First-principles data

Q: What does r2SCAN give for Ag$_{3}$VSeS$_{3}$ (R3m)?
A: The powder d$_{eff}$ is 5.30 pm/V, the d$_{max}$ for E(2ω) ∥ E(ω) is 9.93 pm/V and the Miller's delta is 0.051 pm/V.

Task: estimate the HSE06 result for YAlCO (P6$_{3}$mc).
Answer: high-frequency dielectric constant 6.31, refractive index 2.51, birefringence magnitude 0.311, R (below E$_{g}$) 0.185 and α$_{el}$ 8.16 Å³ per formula unit

Task: estimate the HSE06 + spin-orbit coupling result for n-type carriers in bismuth tantalate (I4$_{1}$/a).
Answer: (S²σ/τ)_max at T = 300 K 21 ×10¹⁰ W/(m K² s), (S²σ/τ)_max at T = 600 K 32 ×10¹⁰ W/(m K² s) and (S²σ/τ)_max at T = 900 K 36 ×10¹⁰ W/(m K² s)

Task: estimate the r2SCAN result for Rb$_{2}$Pt(IO$_{3}$)$_{6}$ (R$\bar{3}$) (at 600 K).
Answer: frequency at which the normalised accumulated lattice thermal conductivity for 100 nm crystallites reaches 50% 37 1/cm and frequency at which the normalised accumulated lattice thermal conductivity for 100 nm crystallites reaches 90% 182 1/cm

Q: What does r2SCAN + spin-orbit coupling give for n-type carriers in C$_{12}$H$_{24}$CaCl$_{2}$N$_{6}$O$_{7}$ (C2) (remark: The electrons are so heavy that they may hop rather than move in bands, which the calculation assumes)?
A: The thermoelectric power at 600 K and a carrier density of 1e+18 cm⁻³ is -776 μV/K, the thermoelectric power at 600 K and a carrier density of 1e+19 cm⁻³ is -578 μV/K, the thermoelectric power at 600 K and a carrier density of 1e+20 cm⁻³ is -379 μV/K and the thermoelectric power at 600 K and a carrier density of 1e+21 cm⁻³ is -174 μV/K.

Q: What does r2SCAN give for Mg$_{4}$HgS$_{5}$ (R3m) (at 300 K)?
A: The cubic force at classical thermal amplitudes (% of harmonic) is 23, the 100 × τ$_{4ph}$⁻¹/τ$_{total}$⁻¹ for heat-carrying modes is 20 and the tunnelling contribution as a percentage of thermal conductivity is 4.

Q: What does HSE06 give for Ca$_{3}$Cu$_{2}$O$_{4}$Cl$_{2}$ (I4/mmm)?
A: The high-frequency dielectric constant is 4.12, the refractive index is 2.03, the birefringence magnitude is 0.212, the R (below E$_{g}$) is 0.116 and the α$_{el}$ is 19.3 Å³ per formula unit.

Task: estimate the r2SCAN result for Rb3Nb(O2)4 (I-42m) (remark: signs depend on the cell's orientation).
Answer: ionic Pockels coefficient r63 1.39 pm/V and ionic Pockels coefficient r41 -0.05 pm/V

Q: What does r2SCAN + spin-orbit coupling give for n-type carriers in tungsten diselenide (P$\bar{6}$m2) (remark: The undoped crystal's own electrons and holes change the coefficient by 10 μV/K or more up to 10¹⁸ per cm³ at 900 K, and the second set's often at heavier doping and lower temperature too. Those values hang on the gap, and on giving electrons and holes the same relaxation time. r2SCAN usually makes a gap too narrow. HSE06 gives these bands a gap of 1.46 eV)?
A: The thermoelectric power at 300 K and a carrier density of 1e+18 cm⁻³ is -549 μV/K, the thermoelectric power at 300 K and a carrier density of 1e+19 cm⁻³ is -354 μV/K, the thermoelectric power at 300 K and a carrier density of 1e+20 cm⁻³ is -177 μV/K and the thermoelectric power at 300 K and a carrier density of 1e+21 cm⁻³ is -63 μV/K.

Task: estimate the r2SCAN result for Ba$_{4}$ZrTi$_{3}$O$_{12}$ (I4mm) (remark: has imaginary modes).
Answer: high-frequency dielectric constant 5.28, refractive index 2.30, birefringence magnitude 0.084, R (below E$_{g}$) 0.155, α$_{el}$ 37.5 Å³ per formula unit and highest polar LO phonon frequency 769 1/cm

Task: estimate the r2SCAN result for NaNbS$_{6}$ (Cc) (remark: signs depend on the cell's orientation).
Answer: ionic Pockels coefficient r11 -0.02 pm/V, ionic Pockels coefficient r23 0.51 pm/V, ionic Pockels coefficient r42 0.15 pm/V, ionic Pockels coefficient r53 -0.16 pm/V, ionic Pockels coefficient r62 -0.17 pm/V and ionic Pockels coefficient r31 -0.06 pm/V

Q: What does r2SCAN and r2SCAN+rVV10 give for BaSr$_{5}$S$_{6}$ (C2/m)?
A: The static relative permittivity is 11.

Q: What does r2SCAN give for CuGe$_{2}$P$_{3}$ (Cc) (remark: signs depend on the cell's orientation)?
A: The piezoelectric modulus e$_{11}$ is 0.09 C/m², the piezoelectric modulus e$_{12}$ is -0.16 C/m², the piezoelectric modulus e$_{13}$ is -0.03 C/m², the piezoelectric modulus e$_{15}$ is 0.13 C/m², the piezoelectric modulus e$_{24}$ is 0.13 C/m² and the piezoelectric modulus e$_{26}$ is -0.14 C/m².

Q: What does r2SCAN give for NaGaH$_{3}$BP$_{2}$O$_{10}$ (C2/c) (remark: has imaginary modes; without LO-TO splitting)?
A: The highest Γ-point phonon frequency is 3556 1/cm.

Task: estimate the HSE06 result for CaSnO$_{2}$S (P4mm).
Answer: high-frequency dielectric constant 4.20, refractive index 2.05, birefringence magnitude 0.158, R (below E$_{g}$) 0.119 and α$_{el}$ 10.5 Å³ per formula unit

Task: estimate the r2SCAN + spin-orbit coupling result for MgCd$_{2}$ZnTe$_{4}$ (I$\bar{4}$).
Answer: intrinsic carrier concentration at 900 K 1.6e+15 cm⁻³